{"formula": "gas-phase ion-pair formation e⁻ + P(SMe)3 → P(SMe)2⁺ + SMe⁻ + e⁻", "xc": "CCSD(T)//ωB97X-D3(BJ)", "remark": "not checked against measurements", "thermochemical threshold Eth(0 K) [eV]": 7.55}
{"formula": "gas-phase dissociative ionization e⁻ + IrCp(CO)(thf) → IrCp(thf)⁺ + CO + 2 e⁻", "case": "thf: tetrahydrofuran", "xc": "B2GP-PLYP-D3(BJ)//ωB97X-D3(BJ)", "remark": "not checked against measurements", "thermochemical threshold Eth(0 K) [eV]": 8.33}
{"formula": "gas-phase dissociative ionization e⁻ + TiCl3(Me-amd) → TiCl2(Me-amd) + Cl⁺ + 2 e⁻", "case": "Me-amd: N,N'-dimethylacetamidinato", "xc": "ωB97M-V//ωB97X-D3(BJ)", "remark": "not checked against measurements", "thermochemical threshold Eth(0 K) [eV]": 16.15}
{"formula": "the gas-phase dissociative ionization e⁻ + HNsBu2 → CH3CHNHCH(CH3)CH2CH3⁺ + C2H5 + 2 e⁻", "case": "parent molecule: di-sec-butylamine", "xc": "CCSD(T)//ωB97X-D3(BJ)", "thermochemical threshold Eth(0 K) [eV]": 8.46}
{"formula": "reaction Co(SiCl3)(CO)(g) + e⁻ → Co(CO)(g) + SiCl3⁺(g) + 2e⁻", "xc": "CCSD(T)//ωB97X-D3(BJ)", "remark": "not checked against measurements", "thermochemical threshold Eth(0 K) [eV]": 10.83}
{"formula": "formation of Cl⁻ and neutral MoCl4(thf) by DEA to MoCl5(thf) in the gas phase", "case": "thf: tetrahydrofuran", "xc": "B2GP-PLYP-D3(BJ)//ωB97X-D3(BJ)", "remark": "not checked against measurements", "thermochemical threshold Eth(0 K) [eV]": -1.52}
{"formula": "gas-phase dissociative ionization e⁻ + Mo(NMe2)3 → Mo(NMe2)2 + NMe2⁺ (rearranged) + 2 e⁻", "xc": "B2GP-PLYP-D3(BJ)//ωB97X-D3(BJ)", "remark": "not checked against measurements", "thermochemical threshold Eth(0 K) [eV]": 8.99}
{"formula": "gas-phase dissociative electron attachment e⁻ + YEt2(NH2) → YEt2 + NH2⁻", "xc": "PBE0-D3(BJ)//ωB97X-D3(BJ)", "remark": "not checked against measurements", "thermochemical threshold Eth(0 K) [eV]": 3.58}
{"formula": "gas-phase dissociative ionization e⁻ + Zr(NCO)(NMe2)3 → Zr(NMe2)3⁺ + NCO + 2 e⁻", "xc": "r²SCAN-D4//ωB97X-D3(BJ)", "remark": "not checked against measurements", "thermochemical threshold Eth(0 K) [eV]": 10.45}